DFT results

Within HSE06 ΔSCF on r²SCAN+rVV10 geometries, a Xe atom (bonded to 2 F) of intact adsorbed XeF2 on hydroxylated anatase TiO2(001), with 4.7 terminal OH per nm² (coverage 0.78 per nm²) (remark: not checked against measurements; the real surface's full reconstruction is left out; at best metastable, as a reacted form is lower; less sure, as electrons probably drifted into a level that the hole pulls down) is found to have a ΔBE(Xe 3d5/2) vs. gas-phase XeF2 (reference Xe bonded to 2 F) of -1.28 eV.

The point defect Au_Al in aluminium nitride (AlN) (charge +2, spin 1, about C3v symmetry, nucleus: Al with 4 N at 1.86 to 1.92 Å, 1.92 Å from the atom with the most spin, mean of 3 alike) was studied in PBEsol on HSE06 geometries, where its atomic spin population (Voronoi partitioning) equals 0.001 electrons.

The removal of one surface atom as H2O(g) on α-quartz SiO2(10-10) with 7.6 vicinal silanols per nm², after adsorbing 3.1 HCl per nm² (1.31 nm² cell) was studied in r²SCAN+rVV10 (remark: not checked against measurements; an upper bound), where its removal energy of the most easily removed site found, with surface species providing any ligands equals 0.99 eV.

cubic BN (F-43m) with S on 1.56% of the N sites (1.3×10²¹ cm⁻³) (periodic array of neutral dopants, at the undoped r2SCAN lattice, no spin-orbit coupling) was studied in r²SCAN (remark: the same calculation in HSE06 missed its lab check), where its calculated doped-minus-undoped band gap difference using the host-like band edges equals -0.144 eV.